Compound; Space group; Case; Functional; Result
antifluorite Rb2O; Fm-3m; (110) surface, 4.7 Å film; TM; calculated smallest direct gap 0.671 eV
Nb2Mo2AlC3; P63/mmc; Cd substituting for Al, 16.7% Cd; DFT-r2SCAN; density of states within about 0.4 eV of the Fermi level 0.416 states/eV per atom
ScTi₂N₂; Immm; -; PET-MAD-S 1.6 (machine-learned potential); energy of formation -1.8 eV/atom
In₄P₃As; Pmm2; neutral In vacancy (next to 2 As and 2 P), simulation box of 32 atoms; BEEF-vdW; "calculated widest gap near the Fermi level 0.395 eV; calculated gap between filled and empty levels 0.000 eV"